Crystal; Space group; System; Method; Electronic dielectric constant supplied to AMSET; Static relative permittivity supplied to AMSET; Effective POP energy [meV]; Longitudinal modulus M passed to AMSET [GPa]
InGaO3; No. 160; temperature: 300, carriers: electrons, doping: 19; r2SCAN; 4.1; 11.5; 70; 304